First-principles data

Calculations on the etch step *NH + HF(g) → F (on 1 Ga) + *NH-H (HF splitting its H-F bond) on (10-10)-oriented GaN with one Ga–OH bond per surface Ga and one N–H bond per surface N (cell area 0.99 nm²) with r2SCAN+rVV10 yield a length of the new nitrogen–hydrogen bond in the reaction product of 1.03 angstrom.